Task: estimate the B2GP-PLYP-D3(BJ)//ωB97X-D3(BJ) result for the gas-phase dissociative ionization e⁻ + P(NH2)(OtBu)2 → P(NH2)(OtBu) + OtBu⁺ (rearranged) + 2 e⁻ (remark: not checked against measurements).
Answer: thermochemical threshold energy at 0 K 9.68 eV

Task: estimate the B2GP-PLYP-D3(BJ)//ωB97X-D3(BJ) result for gas-phase DEA of PH2(hmds) with loss of a neutral bis(trimethylsilyl)aminyl radical to give PH2⁻ (hmds: bis(trimethylsilyl)amido) (remark: not checked against measurements).
Answer: thermochemical threshold energy at 0 K 2.31 eV

Task: estimate the CCSD(T)//ωB97X-D3(BJ) result for the gas-phase dissociative ionization e⁻ + SeMe(NHtBu) → SeMe⁺ + NHtBu + 2 e⁻ (remark: not checked against measurements).
Answer: thermochemical threshold energy at 0 K 11.19 eV

Q: What does r2SCAN-D4//ωB97X-D3(BJ) give for the gas-phase dissociative ionization e⁻ + La(iPr-fmd)3 → La(iPr-fmd)2⁺ + iPr-fmd + 2 e⁻ (iPr-fmd: N,N'-diisopropylformamidinato) (remark: not checked against measurements)?
A: The thermochemical threshold energy at 0 K is 8.73 eV.

Q: What does r2SCAN-D4//ωB97X-D3(BJ) give for the gas-phase dissociative electron attachment e⁻ + Sb(tBu)Cl2 → Sb(tBu)Cl⁻ + Cl (remark: not checked against measurements)?
A: The thermochemical threshold energy at 0 K is 2.11 eV.

Task: estimate the B2GP-PLYP-D3(BJ)//ωB97X-D3(BJ) result for the gas-phase dissociative electron attachment e⁻ + P(SiMe3)Cl2 → P(SiMe3)Cl + Cl⁻ (remark: not checked against measurements).
Answer: thermochemical threshold energy at 0 K -0.20 eV

Task: estimate the B2GP-PLYP-D3(BJ)//ωB97X-D3(BJ) result for the gas-phase dissociative ionization e⁻ + MgCp(CF3) → MgCp + CF3⁺ + 2 e⁻ (remark: not checked against measurements).
Answer: thermochemical threshold energy at 0 K 11.99 eV

Q: What does ωB97M-V//ωB97X-D3(BJ) give for the gas-phase dissociative ionization e⁻ + Hf(OMe)4(NMe3) → Hf(OMe)3(NMe3)⁺ + OCH3 + 2 e⁻ (remark: not checked against measurements)?
A: The thermochemical threshold energy at 0 K is 9.00 eV.

Task: estimate the B2GP-PLYP-D3(BJ)//ωB97X-D3(BJ) result for the gas-phase dissociative ionization e⁻ + VCl3(NEt2) → VCl2(NEt2) + Cl⁺ + 2 e⁻ (remark: not checked against measurements; spin-contaminated; a structure keeps a stray imaginary mode).
Answer: thermochemical threshold energy at 0 K 15.63 eV

Task: estimate the r2SCAN-D4//ωB97X-D3(BJ) result for the gas-phase ion-pair formation e⁻ + Ni(OH)(dmamp) → Ni(dmamp)⁺ + OH⁻ + e⁻ (dmamp: 1-dimethylamino-2-methyl-2-propoxo) (remark: not checked against measurements).
Answer: thermochemical threshold energy at 0 K 8.81 eV

Q: What does CCSD(T)//ωB97X-D3(BJ) give for the gas-phase dissociative electron attachment e⁻ + Ge(OMe)4 → Ge(OMe)3⁻ + OCH3 (remark: not checked against measurements)?
A: The thermochemical threshold energy at 0 K is 1.50 eV.

Task: estimate the CCSD(T)//ωB97X-D3(BJ) result for the gas-phase dissociative electron attachment e⁻ + GeMe2(CF3) → GeMe2 + CF3⁻ (remark: not checked against measurements; a structure keeps a stray imaginary mode).
Answer: thermochemical threshold energy at 0 K 0.38 eV